First-principles data

At the HSE06+D3 level, Al2CdTe4 [P-42m] shows a theoretical least direct gap of 2.36 eV, a density of 5.23 g/cm³ and an energy above competing phases of 19 meV/atom. When Al2CdTe4 (defect chalcopyrite or defect stannite) is measured, the density is 5.1 g/cm³ (298 K).